gas-phase reaction HfCpCl3 + Si(OH)2(OSiH3)2 → Hf(OSi(OH)(OSiH3)2)CpCl2 + HCl, second reactant: a molecular model of a geminal silanol; surface modeled: silica
functional: PW6B95-D3(BJ)//ωB97X-D3(BJ)
remark: not checked against measurements
ΔH of reaction at 298 K: -12.2 kJ/mol

isolated system of one neutral yttrium atom and one neutral niobium atom, lowest unrestricted SCF solution located
functional: scalar-relativistic LDA
remark: the basis may hold a barely bound electron too tightly; unlike r2SCAN's
net number of unpaired spins at a separation of 0.35 Å: 2

bare W(110), SiH3(NSi2H6) adsorbed on a full inhibitor layer of aniline (bound by aniline → C6H6N* + ½ H2; 2.0 per nm²), less one molecule per cell,, 1.48 nm² cell
functional: transition-state theory on optB88-vdW//r2SCAN+rVV10
remark: not checked against measurements; with estimated vibrations
Arrhenius activation energy Ea,des for desorption of the intact molecule, T = 250 °C: 4.99 eV
log10 of the rate coefficient for molecular desorption in s⁻¹ at 150 °C: -38.0
log10 of the rate coefficient for molecular desorption in s⁻¹ at 250 °C: -26.6
log10 of the rate coefficient for molecular desorption in s⁻¹ at 350 °C: -18.9

atomic silicon on Mo(111), 1.9 silicon atoms per square nanometre, energetically most favourable site
functional: rev-vdW-DF2
lowest of the three vibrational frequencies of Si (host atoms fixed): 179 cm-1
ν_mid(Si) (middle of 3 modes, fixed host): 182 cm-1
Si vibrational frequency (highest of three modes, frozen lattice): 289 cm-1

AlCl₃ adsorbed on fluorinated bixbyite Y₂O₃(111) with 3.1 bridging F per nm², coverage 0.52 × 10¹⁴ cm⁻², molecular state
functional: ωB97M-V//r2SCAN+rVV10
remark: not checked against measurements; counts from the monomer, though the vapour can be largely dimers
E_ads (negative for stable adsorption): -3.66 eV

C54 TiSi2 (Fddd), Nb migration by the vacancy mechanism, path: the lowest for long-range travel, on Ti's site, paired with a vacancy of Ti
functional: PBEsol
remark: a rival form or path lies close; not checked against measurements
pressure derivative of the migration barrier, dE_m/dP: 8.7 Å3
∂Em/∂ε_biax in the (001) plane, tensile strain positive: -119 meV/%
slope of the hopping barrier versus tensile strain for uniaxial loading along [100]: -26 meV/%

NiAl (Pm-3m), Ge on Al's site, rich limits set by the pure elements or spontaneous vacancies, ignoring other compounds
functional: optB86b-vdW on r2SCAN geometries
remark: not checked against measurements
heat of solution of bulk germanium at the Ni-rich limit: -0.28 eV
heat of solution of bulk germanium at the Al-rich limit: 0.78 eV

gas-phase ion-pair formation e⁻ + ZnEt(OSiH3) → Zn(OSiH3)⁻ + C2H5⁺ + e⁻
functional: r2SCAN-D4//ωB97X-D3(BJ)
remark: not checked against measurements
reaction threshold energy from thermochemistry at 0 K: 9.03 eV

α-cristobalite SiO2(101) with 4.9 single silanols per nm², F atom (in C2F4; bonded to C; one of 4 alike) of reacted C2F4 (turned into C2HF4O (with OH from the slab, on Si)), coverage 0.61 per nm²
functional: r2SCAN ΔSCF on r2SCAN+rVV10 geometries
remark: not checked against measurements; other products may be lower
ΔEB(F 1s) relative to C-bonded F in C₂F₄ gas: -2.20 eV
F 1s CLS in the initial-state approximation, relative to F bonded to C in isolated C₂F₄ molecules: -0.94 eV
final-state contribution to the F 1s core-level shift relative to F bonded to C in gas-phase C₂F₄: -1.26 eV

ordered Hf₀.₅Zr₀.₅O₂ (P2₁), substitutional W on the Hf site, chemically ordered alloy
functional: HSE06
W–O nearest-neighbour bond length for charge -4: 2.00 angstrom
off-center distance of the W dopant, charge state -4: 0.76 angstrom

gaseous Pb(OH)4, name: tetrahydroxolead
functional: binary-encounter-Bethe (BEB) theory on Hartree-Fock orbitals with an ωB97M-V threshold
remark: not checked against measurements; too low, as an outer core shell is left out
electron-impact TICS at 12 eV: 0.0415 Å²
electron-impact TICS at 15 eV: 0.465 Å²
electron-impact TICS at 20 eV: 2.23 Å²
electron-impact TICS at 30 eV: 5.43 Å²
electron-impact TICS at 50 eV: 8.52 Å²
electron-impact TICS at 70 eV: 9.59 Å²

an O vacancy holding one H in amorphous InGaZnO4 of low density (4.75 g/cm³), mean over sites, Fermi level at the conduction band minimum, against ½O2 and ½H2
functional: HISS
remark: a learned potential made the glass; not checked against measurements
E_f (q = +1): 3.86 eV

a free-standing (001) film of 8 cation layers cut from polar orthorhombic (Pca21) HfO2, polar axis c, with 1 × (OH⁻ added on the positive face and H⁺ added on the negative face) per 26 Å² cell
functional: r2SCAN+rVV10
remark: not checked against measurements
effective coordination number (ECoN) of cation layer 7 from the positive polar face: 6.7
effective coordination number (ECoN) of cation layer 8 from the positive polar face: 5.8

reactant complex of the gas-phase reaction HfCp2Cl2 + B(OH)(OSiH3)2 → Hf(OB(OSiH3)2)Cp2Cl + HCl, singlet; second reactant: a molecular model of boron's hydroxyl; surface modeled: silica
functional: PBE0-D3(BJ)//ωB97X-D3(BJ)
remark: not checked against measurements
298 K enthalpy referenced to the isolated reactants: -31.6 kJ/mol

single W adatom on the Ru(0001) surface
functional: PBEsol
remark: the same calculation in r2SCAN+rVV10 missed its lab check on barriers
adatom migration barrier for hopping in the most favourable direction: 0.640 eV

rhombohedral GeTe, substitutional Cu on the Ge site
functional: DD-RSH-CAM
remark: this method missed its lab check
upper limit of the stable charge-state range: 0.00 e
lowest value of q among the stable charge states: -1 e

isolated system of one neutral helium atom and one neutral chlorine atom, lowest-energy electronic state found
functional: scalar-relativistic r2SCAN
energy of the highest occupied orbital at an internuclear distance of 0.05 Å: -2.43 eV
energy of the highest occupied orbital at an internuclear distance of 0.07 Å: -2.42 eV
energy of the highest occupied orbital at an internuclear distance of 0.1 Å: -2.41 eV
energy of the highest occupied orbital at an internuclear distance of 0.125 Å: -2.42 eV
energy of the highest occupied orbital at an internuclear distance of 0.15 Å: -2.43 eV
energy of the highest occupied orbital at an internuclear distance of 0.2 Å: -2.34 eV

amorphous In-Ga-Zn oxide (In:Ga:Zn = 2:2:1), O atom (bonded to 1 In, 1 Ga and 1 Zn; 2.52 Å from the defect) at interstitial H (charge -1; as H on metal; nearest metals Zn at 1.6 Å, In at 2.3 Å, In at 2.6 Å, Ga at 3.4 Å and In at 3.6 Å)
functional: r²SCAN
remark: not checked against measurements; a learned potential made the glass; usually not the lowest form at this charge; without the cell's charged background, about 0.2 eV higher per unit of positive charge; with the core hole its sign may differ
O 1s binding energy shift in the initial-state approximation, relative to the O mean in the pristine film: -0.32 eV
initial-state O 1s core-level shift (CLS) from the same atom's binding energy in the pristine structure: -0.13 eV

gas-phase reaction Al(nPr)3 → AlH(nPr)2 + propene
functional: PBE0-D3(BJ)
remark: not checked against measurements
enthalpy change of the reaction at 298 K: 124.3 kJ/mol
ΔS(298 K, 1 bar) for the reaction: 179 J/(mol K)

substitutional nitrogen impurity (N_O) in amorphous In-Ga-Zn-O of composition In:Ga:Zn = 2:1:3, oxygen position formerly bound to one zinc atom at 2.16 Å and three indium atoms at 2.05, 2.28 and 2.29 Å
functional: DD-PBE0
remark: a learned potential made the glass; not checked against measurements, and a related check on crystals missed; a single hole may be bound too weakly; one site in one model
defect correlation energy U_eff: -0.29 eV

Ta substitutional at the W site of freestanding single-layer 2H-WS₂
functional: r2SCAN+rVV10
remark: such values missed their lab check
(0/−1) thermodynamic transition level above the valence band edge: 0.55 eV
(0/−1) thermodynamic transition level below the conduction band edge: 1.43 eV
ε(0/-1) − E_vac: -5.41 eV

bare Cu(111) surface, reaction [C2H3O2]* + Hf(NO3)4 → NO3* + [C2H3O2]Hf(NO3)3* at a full inhibitor layer of acetic acid (bound by AcOH → C2H3O2* + ½ H2; 6.7 per nm²), less one molecule per cell,, supercell area 1.48 nm², p_gas = 10 Pa
functional: transition-state theory on r2SCAN+rVV10
remark: not checked against measurements; from a constrained structure, not a true saddle; the top may be a constrained point on the way into the layer; with estimated vibrations
log10 of the forward prefactor in s⁻¹ at 250 °C, with the adsorbed state as the initial state: 13.0
log10 of the rate constant from the adsorbed state in s⁻¹ at 250 °C: 10.6

gas-phase reaction Si3H8 + HF → SiH2(SiH3)F + SiH4
functional: PBE0-D3(BJ)
remark: not checked against measurements; the barrier from the reactants' complex may be much higher
single-step enthalpy barrier at 298 K from separated reactants: 140.0 kJ/mol
S(TS) − ΣS(separated reactants) at 298 K and 1 bar, one step: -136 J/(mol K)

gaseous Ti(MeCp)(NEtMe)3
functional: PBE0-D3(BJ)
d_min(Ti-C), central atom to ligand: 2.385 angstrom
longest Ti-C bond length, centre to ligand: 2.438 angstrom
d_min(Ti-N), central atom to ligand: 1.914 angstrom
longest Ti-N bond length, centre to ligand: 1.935 angstrom
q(Ti) of the central atom, IAO: 1.29 e
Bader charge of the central Ti atom: 2.04 e